crystal & symmetry & theory & Bader volume averaged over Rb sites [Å³] & Bader volume averaged over Re sites [Å³] & Bader volume averaged over O sites [Å³] & Bader volume averaged over S sites [Å³] \\
\hline
RbReO3S & P21/c & r2SCAN meta-GGA & 26.5 & 13.2 & 18.3 & 36.6 \\